Formula & Symmetry & Method & Result \\
\hline
La4PS3 & I4/mmm & SevenNet-l3i5 (machine-learned potential) & shear modulus (VRH average) 33.71 GPa; E_VRH 88.48 GPa; stiffness matrix element C11 174.4 GPa; stiffness matrix element C12 33.88 GPa; stiffness matrix element C13 31.47 GPa; stiffness matrix element C33 165.9 GPa \\
Fe13Si2 & C2/m & SevenNet-l3i5 (machine-learned potential) & shear modulus (VRH average) 58.64 GPa; E_VRH 157.7 GPa; VRH Poisson's ratio 0.344; longitudinal sound velocity v_l (polycrystalline) 5.668 km/s; v_t (polycrystal) 2.762 km/s; Θ_D (elastic) 412.1 K \\
YSc2N3 & P21/m & MACE-MPA-0 (machine-learned potential) & shear modulus (VRH average) 145.1 GPa; E_VRH 345.7 GPa; VRH Poisson's ratio 0.191; longitudinal sound velocity v_l (polycrystalline) 8.873 km/s; v_t (polycrystal) 5.484 km/s; Θ_D (elastic) 772.5 K \\
Ca2AlSi & Amm2 & PET-OMat-S (machine-learned potential) & shear modulus (VRH average) 31.82 GPa; E_VRH 76.43 GPa; VRH Poisson's ratio 0.201; longitudinal sound velocity v_l (polycrystalline) 6.279 km/s; v_t (polycrystal) 3.842 km/s; Θ_D (elastic) 426.1 K \\
PdPtSi4 & Fdd2 & MACE-MPA-0 (machine-learned potential) & shear modulus (VRH average) 54.84 GPa; E_VRH 147.5 GPa; frequency of the highest optical mode at Γ in the computed cell 406.0 cm⁻¹; mixing enthalpy with respect to Pnnm PtSi2 and Pnnm PdSi2 -3.002 meV atom⁻¹; VRH Poisson's ratio 0.345; longitudinal sound velocity v_l (polycrystalline) 5.723 km/s \\
AlB2N2P & I-4m2 & MACE-MPA-0 (machine-learned potential) & shear modulus (VRH average) 90.65 GPa; E_VRH 227.9 GPa; stiffness matrix element C11 313.5 GPa; stiffness matrix element C12 31.48 GPa; stiffness matrix element C13 120.0 GPa; stiffness matrix element C33 236.7 GPa \\
Cr3Rh4 & C2/m & MACE-MPA-0 (machine-learned potential) & shear modulus (VRH average) 100.1 GPa; E_VRH 254.0 GPa; VRH Poisson's ratio 0.269 \\
Y2HfN3 & I4/mmm & PET-OMAD-S (machine-learned potential) & shear modulus (VRH average) 144.5 GPa; E_VRH 350.5 GPa; stiffness matrix element C11 379.3 GPa; stiffness matrix element C12 133.4 GPa; stiffness matrix element C13 93.07 GPa; stiffness matrix element C33 432.5 GPa \\